PBE gives Ta2O5 (Pmmn) (-1% biaxial strain in the (001) plane) an energy relative to the unstrained cell of 4.656 meV/atom and a mean in-plane stress, positive in tension of -4.849 GPa.